Relaxed structures from a DFT study of interstitial Na at the perfect screw dislocation in SiC (F-43m)

They can include metastable forms and reference structures, such as a clean host or a free molecule. Learned potentials proposed many of the starting structures, and made any amorphous part.

The defect in the dipole's cell (C288NaSi288, charge +2), relaxed in r2SCAN:
577
Lattice="16.3671 -15.1168 1.5399 15.8743 15.1168 -1.5401 0 0 12.3218" pbc="T T T"
Si 23.151 7.875 -0.748
C 10.642 7.183 -0.563
C 21.357 7.281 -0.59
Si 10.643 5.299 -0.515
Si 12.423 7.826 -0.46
Si 19.55 10.427 -0.462
C 14.234 4.707 -0.381
C 19.579 4.762 -0.439
Si 16.008 5.357 -0.376
C 15.999 7.244 -0.409
Si 17.778 7.892 -0.44
C 12.418 9.715 -0.432
C 17.769 9.781 -0.398
Si 14.194 10.364 -0.364
Si 14.26 2.821 -0.271
C 14.173 12.251 -0.254
Si 15.939 12.91 -0.224
C 10.92 -0.393 0.048
Si 31.355 0.308 0.011
C 15.885 14.796 -0.03
Si 4.425 0.369 0.065
C 19.768 -2.811 0.312
Si 10.874 -2.281 0.297
C 4.375 2.249 0.298
Si 27.707 2.805 0.322
Si 21.534 -2.158 0.357
C 25.923 2.144 0.394
C 9.126 -2.99 0.523
Si 6.148 2.866 0.505
Si 9.093 -4.817 0.601
C 6.143 4.753 0.585
C 23.398 -5.355 0.673
Si 24.06 5.355 0.695
C 24.063 7.237 0.739
C 7.282 -5.359 0.841
Si 7.938 5.333 0.819
C 7.943 7.222 0.775
Si 25.19 -4.774 0.919
C 22.255 4.796 0.924
Si 9.74 7.814 0.936
C 25.162 -2.866 1.029
Si 22.247 2.944 1.007
Si 20.46 7.912 0.987
C 20.458 9.801 1.034
Si 5.422 -2.135 1.141
C 8.27 -0.462 1.121
C 9.804 2.142 1.075
C 11.552 4.68 1.069
Si 13.33 5.324 1.135
Si 18.682 5.386 1.111
C 13.322 7.212 1.097
C 18.678 7.272 1.084
Si 15.1 7.859 1.131
Si 11.52 10.335 1.097
C 3.65 -2.797 1.2
Si 26.977 -2.268 1.214
Na 24.683 -0.683 1.226
C 20.491 2.252 1.213
Si 11.574 2.792 1.18
C 16.907 4.737 1.173
C 15.09 9.747 1.167
Si 16.865 10.397 1.167
C 15.163 2.193 1.306
Si 16.927 2.851 1.281
C 16.838 12.284 1.281
C 26.892 -0.355 1.42
Si 20.467 0.363 1.441
C 18.741 -0.293 1.531
Si 1.757 0.34 1.546
Si 9.945 0.265 1.462
Si 15.219 0.307 1.51
Si 28.684 0.287 1.538
C 13.47 -0.351 1.556
C 5.319 -0.255 1.575
C 15.415 -12.922 1.747
Si 13.515 -2.237 1.748
Si 17.181 -12.265 1.77
C 17.08 -2.833 1.768
Si 18.841 -2.177 1.785
C 28.609 2.167 1.807
Si 3.477 2.875 1.841
C 17.156 -10.379 1.879
Si 13.581 -9.787 1.916
Si 18.931 -9.736 1.942
Si 15.346 -7.256 1.921
C 15.335 -5.369 1.884
Si 17.108 -4.721 1.884
C 11.752 -2.888 1.852
C 11.798 -10.43 1.98
C 13.568 -7.901 1.956
C 18.923 -7.848 1.969
C 20.697 -5.327 2.02
Si 11.762 -4.772 1.959
Si 8.18 -2.248 2.009
Si 9.983 -7.282 2.121
Si 20.704 -7.217 2.067
C 9.984 -5.405 2.122
C 22.488 -2.82 2.072
Si 6.998 0.444 2.104
C 7.054 2.308 2.098
Si 24.977 2.816 2.109
Si 22.483 -4.725 2.151
C 24.979 4.699 2.161
Si 23.154 7.884 2.333
Si 6.376 -4.693 2.443
C 8.859 4.693 2.431
C 26.108 -5.422 2.482
C 6.385 -2.791 2.539
C 23.163 2.344 2.519
Si 8.858 2.801 2.497
Si 21.357 5.405 2.507
C 10.639 7.197 2.52
C 21.36 7.284 2.495
Si 23.024 0.506 2.59
C 19.58 4.764 2.643
Si 10.646 5.308 2.566
Si 12.422 7.831 2.62
Si 17.776 7.89 2.64
C 12.414 9.72 2.649
Si 19.548 10.422 2.618
C 27.876 -2.89 2.744
Si 24.26 -2.425 2.705
C 14.23 4.701 2.699
Si 16.006 5.354 2.704
C 15.998 7.241 2.67
C 17.768 9.777 2.681
Si 14.191 10.366 2.716
Si 2.73 -2.174 2.804
Si 29.646 -2.237 2.843
C 12.48 2.158 2.781
C 17.828 2.227 2.841
Si 14.252 2.814 2.81
Si 19.591 2.881 2.753
C 14.167 12.255 2.827
Si 15.935 12.911 2.857
C 21.395 -0.261 3.03
C 29.602 -0.35 3.032
Si 12.53 0.277 3.046
Si 17.864 0.341 3.042
C 10.729 -0.376 3.133
C 2.633 -0.292 3.055
C 16.121 -0.321 3.077
Si 31.356 0.309 3.078
Si 4.367 0.361 3.138
C 15.873 14.798 3.054
Si 26.095 0.294 3.174
C 18.079 -12.89 3.29
Si 14.511 -12.296 3.32
C 14.417 -2.865 3.304
Si 16.177 -2.207 3.274
C 14.48 -10.409 3.432
Si 16.257 -9.76 3.428
Si 14.437 -4.751 3.416
C 19.76 -2.801 3.394
Si 10.831 -2.252 3.377
C 4.373 2.251 3.379
Si 27.707 2.804 3.414
C 19.828 -10.358 3.49
C 16.245 -7.872 3.462
Si 12.67 -7.283 3.514
Si 18.024 -7.228 3.493
C 12.664 -5.399 3.484
C 18.013 -5.338 3.451
Si 19.79 -4.696 3.516
Si 21.523 -2.143 3.46
C 24.377 -0.471 3.496
C 25.928 2.153 3.524
Si 10.896 -9.801 3.568
Si 21.608 -9.731 3.631
C 10.889 -7.923 3.616
C 21.607 -7.848 3.64
C 9.043 -2.819 3.599
Si 6.137 2.922 3.596
Si 9.063 -4.741 3.679
C 6.139 4.782 3.672
Si 23.399 -7.26 3.802
C 23.406 -5.372 3.756
Si 24.054 5.349 3.777
C 24.061 7.234 3.816
C 7.278 -5.342 3.922
Si 7.941 5.339 3.902
C 7.946 7.226 3.86
Si 25.225 -4.861 4.017
C 22.256 4.774 4.017
Si 9.743 7.811 4.038
C 25.264 -3.034 4.136
Si 22.256 2.899 4.108
C 11.547 4.669 4.149
Si 20.456 7.911 4.069
C 20.451 9.795 4.116
Si 5.424 -2.157 4.219
C 9.785 2.114 4.178
Si 13.328 5.319 4.215
Si 18.679 5.386 4.192
C 13.321 7.208 4.175
C 18.675 7.271 4.164
Si 15.1 7.858 4.21
C 15.092 9.746 4.245
Si 11.523 10.329 4.191
Si 16.868 10.398 4.246
C 3.65 -2.808 4.278
Si 27.01 -2.291 4.306
C 20.489 2.255 4.298
Si 11.564 2.777 4.267
C 16.905 4.737 4.253
C 15.161 2.193 4.383
Si 16.925 2.851 4.36
C 16.844 12.287 4.358
Si 20.515 0.375 4.538
C 13.468 -0.355 4.604
C 27.055 -0.401 4.553
C 5.261 -0.291 4.63
C 18.765 -0.285 4.615
Si 1.755 0.34 4.637
Si 15.215 0.306 4.573
Si 28.752 0.279 4.627
Si 6.98 0.418 4.622
Si 9.898 0.24 4.72
C 15.415 -12.922 4.825
Si 17.181 -12.266 4.849
Si 13.51 -2.24 4.816
C 11.747 -2.895 4.909
C 17.081 -2.83 4.853
Si 18.843 -2.17 4.87
C 28.623 2.162 4.888
Si 3.476 2.876 4.924
C 17.156 -10.38 4.959
Si 13.58 -9.786 4.999
Si 18.932 -9.736 5.022
C 13.568 -7.901 5.039
C 18.924 -7.849 5.049
Si 15.346 -7.255 5.003
C 15.335 -5.368 4.967
Si 11.76 -4.777 5.027
Si 17.109 -4.719 4.967
C 11.8 -10.43 5.066
Si 20.706 -7.218 5.146
C 20.7 -5.328 5.097
C 22.491 -2.823 5.115
Si 9.981 -7.286 5.184
C 9.98 -5.407 5.171
Si 22.487 -4.717 5.226
C 24.39 -0.476 5.158
C 7.043 2.239 5.155
Si 24.956 2.809 5.188
C 24.968 4.697 5.245
Si 8.173 -2.3 5.266
Si 23.15 7.875 5.414
Si 6.365 -4.707 5.532
Si 24.296 -2.307 5.525
C 8.851 4.686 5.51
C 26.113 -5.43 5.598
C 6.366 -2.82 5.641
C 8.262 -0.471 5.607
C 23.162 2.244 5.6
Si 8.838 2.793 5.575
Si 10.644 5.296 5.648
Si 21.352 5.408 5.58
C 10.645 7.178 5.601
C 21.355 7.283 5.573
C 19.576 4.765 5.724
Si 12.425 7.823 5.702
Si 17.777 7.893 5.721
C 12.424 9.709 5.731
Si 19.55 10.428 5.699
C 27.879 -2.902 5.847
Si 19.586 2.882 5.832
C 14.234 4.707 5.78
Si 16.007 5.358 5.785
C 15.999 7.245 5.751
C 17.769 9.782 5.762
Si 14.198 10.361 5.797
Si 2.736 -2.169 5.882
Si 29.644 -2.243 5.935
C 12.497 2.161 5.863
C 17.822 2.228 5.922
Si 14.259 2.82 5.889
C 14.181 12.248 5.906
Si 15.943 12.909 5.935
Si 26.027 0.245 6.038
C 29.601 -0.356 6.143
C 2.666 -0.284 6.138
C 21.376 -0.289 6.117
Si 12.613 0.277 6.123
Si 17.858 0.341 6.115
Si 23.096 0.421 6.136
C 15.892 14.796 6.127
C 10.92 -0.394 6.208
C 16.105 -0.319 6.156
Si 31.351 0.307 6.175
Si 4.427 0.37 6.225
C 18.077 -12.89 6.372
Si 14.514 -12.294 6.402
C 14.406 -2.861 6.384
Si 16.17 -2.206 6.353
C 14.483 -10.409 6.513
Si 16.258 -9.76 6.509
C 16.247 -7.873 6.543
C 18.015 -5.34 6.531
Si 14.431 -4.749 6.497
C 19.768 -2.81 6.472
Si 10.873 -2.281 6.458
Si 21.538 -2.157 6.531
C 4.376 2.25 6.458
Si 27.689 2.784 6.484
C 19.829 -10.355 6.571
Si 10.887 -9.801 6.649
Si 12.664 -7.28 6.595
Si 18.025 -7.228 6.573
C 12.656 -5.394 6.565
Si 19.793 -4.699 6.594
C 25.906 2.117 6.576
Si 21.608 -9.721 6.721
C 10.879 -7.912 6.697
C 21.609 -7.838 6.724
C 9.125 -2.99 6.684
Si 6.149 2.867 6.665
C 6.144 4.754 6.746
C 23.403 -5.348 6.833
Si 9.093 -4.817 6.762
Si 23.403 -7.244 6.883
Si 24.059 5.352 6.857
C 7.945 7.225 6.936
C 24.062 7.236 6.9
C 7.282 -5.359 7.002
Si 7.938 5.335 6.98
Si 25.191 -4.757 7.082
C 22.256 4.789 7.083
Si 9.74 7.818 7.095
Si 20.459 7.914 7.148
C 25.174 -2.828 7.165
C 9.804 2.142 7.236
Si 22.252 2.93 7.161
C 11.553 4.679 7.231
C 18.676 7.274 7.245
C 20.457 9.803 7.195
Si 5.423 -2.134 7.302
C 8.27 -0.462 7.281
Si 11.574 2.791 7.341
C 16.905 4.738 7.334
Si 13.331 5.323 7.297
Si 18.679 5.388 7.272
C 13.323 7.21 7.259
Si 15.1 7.859 7.293
C 15.091 9.746 7.329
Si 11.524 10.335 7.254
Si 16.866 10.397 7.329
C 3.651 -2.796 7.361
Si 26.964 -2.258 7.375
C 20.489 2.253 7.373
Si 16.924 2.852 7.442
C 16.84 12.284 7.442
C 15.16 2.194 7.466
C 26.862 -0.379 7.606
Si 9.945 0.265 7.623
Si 20.479 0.363 7.609
C 13.467 -0.351 7.717
C 5.32 -0.254 7.735
C 18.746 -0.291 7.694
Si 1.761 0.341 7.705
Si 15.216 0.307 7.671
Si 28.668 0.28 7.697
C 15.414 -12.923 7.908
Si 17.18 -12.266 7.931
C 17.08 -2.833 7.929
Si 13.514 -2.237 7.91
Si 18.842 -2.176 7.945
C 17.156 -10.379 8.04
C 15.334 -5.37 8.045
Si 17.108 -4.721 8.045
C 11.751 -2.888 8.014
C 28.605 2.16 7.968
Si 3.478 2.876 8.001
C 11.792 -10.442 8.142
Si 13.576 -9.793 8.077
Si 18.932 -9.734 8.103
C 13.566 -7.906 8.117
C 18.926 -7.845 8.13
Si 15.345 -7.258 8.082
Si 11.761 -4.773 8.12
Si 20.709 -7.209 8.228
C 20.706 -5.317 8.18
C 22.507 -2.794 8.212
Si 8.179 -2.248 8.17
Si 9.982 -7.284 8.283
C 9.983 -5.406 8.283
Si 22.497 -4.699 8.31
Si 6.998 0.445 8.264
C 7.054 2.308 8.259
Si 24.977 2.811 8.258
C 24.978 4.698 8.323
Si 23.153 7.885 8.493
C 26.111 -5.417 8.634
Si 6.375 -4.692 8.604
Si 23.115 0.448 8.641
C 8.859 4.694 8.592
C 6.384 -2.791 8.7
Si 24.302 -2.254 8.737
C 23.171 2.312 8.657
Si 8.859 2.802 8.657
Si 10.645 5.31 8.727
Si 21.356 5.405 8.661
C 10.639 7.2 8.679
C 21.359 7.285 8.653
C 19.578 4.765 8.803
C 15.998 7.242 8.833
Si 12.422 7.832 8.781
Si 17.776 7.89 8.802
C 12.414 9.72 8.809
C 17.768 9.778 8.843
Si 19.548 10.423 8.78
C 27.885 -2.894 8.896
C 12.479 2.158 8.943
Si 19.587 2.882 8.908
C 14.23 4.702 8.862
Si 16.005 5.355 8.866
Si 14.191 10.366 8.877
Si 2.731 -2.174 8.965
Si 29.652 -2.24 8.998
C 17.824 2.228 9
Si 14.252 2.814 8.972
C 14.168 12.255 8.988
Si 15.936 12.911 9.018
C 29.618 -0.352 9.178
C 2.635 -0.291 9.215
C 16.118 -0.321 9.236
C 21.435 -0.256 9.173
Si 12.529 0.277 9.207
Si 17.859 0.341 9.197
Si 31.365 0.308 9.231
C 15.876 14.798 9.213
C 10.728 -0.376 9.294
Si 26.075 0.268 9.252
Si 4.369 0.361 9.299
C 18.08 -12.89 9.45
Si 16.177 -2.207 9.434
Si 14.506 -12.3 9.481
C 14.417 -2.866 9.465
Si 10.831 -2.252 9.538
C 4.373 2.251 9.539
C 14.478 -10.412 9.593
Si 16.256 -9.761 9.589
C 16.245 -7.873 9.623
C 12.664 -5.4 9.645
C 18.015 -5.337 9.611
Si 14.436 -4.752 9.577
C 19.767 -2.799 9.55
Si 21.532 -2.136 9.599
C 24.398 -0.464 9.618
Si 27.702 2.8 9.57
C 19.829 -10.357 9.65
Si 10.893 -9.804 9.728
Si 12.669 -7.284 9.674
Si 18.024 -7.228 9.653
Si 19.794 -4.694 9.674
C 25.928 2.143 9.674
Si 21.609 -9.728 9.791
C 10.888 -7.924 9.777
C 21.608 -7.846 9.8
Si 9.063 -4.741 9.839
C 9.043 -2.819 9.76
Si 6.137 2.922 9.756
C 6.139 4.783 9.833
C 23.407 -5.365 9.912
Si 24.054 5.352 9.931
Si 23.4 -7.253 9.961
C 7.944 7.228 10.018
C 24.06 7.236 9.975
C 7.277 -5.341 10.083
Si 7.941 5.34 10.062
Si 25.22 -4.833 10.151
C 25.26 -3 10.216
Si 22.253 2.896 10.233
C 22.257 4.771 10.164
Si 9.739 7.819 10.192
Si 20.456 7.91 10.228
C 9.785 2.115 10.338
C 11.546 4.671 10.31
C 13.32 7.21 10.337
C 18.675 7.27 10.326
C 20.451 9.794 10.277
Si 11.519 10.332 10.346
C 3.65 -2.807 10.44
Si 27.011 -2.288 10.444
Si 5.424 -2.156 10.381
C 20.488 2.253 10.449
Si 11.564 2.778 10.428
C 16.906 4.737 10.414
Si 13.327 5.32 10.377
Si 18.679 5.385 10.352
Si 15.099 7.859 10.372
C 15.09 9.747 10.408
Si 16.867 10.398 10.408
C 15.161 2.193 10.544
Si 16.925 2.851 10.521
C 16.841 12.287 10.521
C 27.089 -0.392 10.636
Si 15.214 0.306 10.733
Si 20.513 0.371 10.664
C 13.467 -0.355 10.765
C 5.26 -0.29 10.792
C 18.763 -0.285 10.764
Si 1.757 0.34 10.797
Si 28.781 0.283 10.762
Si 6.98 0.418 10.783
Si 9.898 0.24 10.881
C 15.417 -12.922 10.984
Si 17.182 -12.266 11.009
C 17.083 -2.83 11.012
Si 13.51 -2.24 10.977
Si 18.846 -2.17 11.024
C 28.629 2.165 11.045
C 17.156 -10.38 11.12
C 15.336 -5.368 11.127
Si 17.11 -4.719 11.126
C 11.747 -2.894 11.07
Si 3.477 2.875 11.084
C 11.799 -10.432 11.226
Si 13.579 -9.787 11.159
Si 18.932 -9.736 11.182
C 13.568 -7.901 11.199
C 18.924 -7.849 11.209
Si 15.346 -7.256 11.163
Si 11.76 -4.777 11.188
Si 9.981 -7.285 11.344
Si 20.705 -7.22 11.306
C 9.98 -5.407 11.331
C 20.698 -5.33 11.258
C 22.481 -2.828 11.264
C 24.389 -0.453 11.282
C 7.043 2.24 11.316
Si 24.959 2.822 11.329
Si 22.484 -4.724 11.382
Si 8.173 -2.3 11.427
C 24.968 4.705 11.402
Si 24.28 -2.337 11.599
C 26.106 -5.417 11.744
Si 6.365 -4.707 11.693
C 23.152 2.287 11.744
Si 8.838 2.794 11.736
C 8.85 4.686 11.671
Si 21.354 5.405 11.735
C 6.366 -2.82 11.802
C 8.262 -0.471 11.768
C 27.873 -2.896 11.998
Si 2.735 -2.169 12.044
C 12.498 2.162 12.024
Si 19.589 2.879 11.987
Si 29.644 -2.239 12.092
Si 26.167 0.342 12.07
C 17.825 2.226 12.081
Si 23.014 0.49 12.188
C 29.605 -0.352 12.296
C 2.663 -0.285 12.3
C 16.106 -0.32 12.314
C 21.346 -0.292 12.256
Si 12.614 0.277 12.285
Si 17.858 0.34 12.269
C 18.077 -12.89 12.532
C 14.407 -2.86 12.544
Si 16.171 -2.206 12.513
Si 14.52 -12.291 12.561
C 14.485 -10.407 12.673
C 19.828 -10.357 12.732
Si 16.26 -9.759 12.669
C 16.247 -7.873 12.703
Si 18.024 -7.229 12.733
C 12.656 -5.392 12.726
C 18.014 -5.34 12.692
Si 14.432 -4.748 12.657
Si 10.889 -9.796 12.807
Si 12.665 -7.278 12.755
Si 19.791 -4.703 12.754
Si 21.607 -9.724 12.881
C 10.88 -7.909 12.857
C 21.607 -7.841 12.885
Si 23.4 -7.25 13.044
